crystal & system & method & remark & electric quadrupole coupling constant C_Q of the O-17 nucleus [MHz] \\
\hline
amorphous InGaZnO4 & O atom (bonded to 3 In and 1 Zn; 2.73 Å from the defect) at an O vacancy holding two H (charge +2; as one H on metal and a hydroxyl; the missing O was bonded to 3 In; nearest metals In at 2.0 Å, In at 2.1 Å, In at 2.3 Å, Zn at 3.1 Å and In at 3.2 Å) & HSE06 on r²SCAN geometries & such values missed their lab check; a learned potential made the glass & -2.33 \\